Computed values

compound, space group, system, theory, remark, "H2S dissociation barrier from the adsorbed state, with energies and relaxed structures from a machine-learned interatomic potential [eV]", transition-state energy for H2S dissociation (MLIP energies and geometries) [eV], MLIP energy of adjacent coadsorbed H2S fragments (MLIP-relaxed structures) [eV]
Ag3AsSe3, R3c, (11-20) facet, "PET-MAD, on structures that it relaxed and DFT didn't", "on (11−20), S next to Ag, H to Se", 0.72, 0.00, -0.52